| compound | symmetry | case | theory | birefringent walk-off at the best phase-matching orientation for a 2090 nm pump [deg] | Δn at 2090 nm | short-wavelength phase-matching limit of the SHG output [nm] |
|---|---|---|---|---|---|---|
| Tl4As2S5 | Cm | wavelength: 2090 | crystal optics for second-harmonic generation (r2SCAN+rVV10's bands, shifted to HSE06's gap) | 5.2 | 0.250 | 860 |